DFT results

## beta-Sn (I41/amd), +2.4% biaxial strain in the (100) plane, other dimensions held
PET-OMat-S (machine-learned potential) results
energy relative to the unstrained cell: 9.018 meV/atom
mean in-plane stress, positive in tension: 2.064 GPa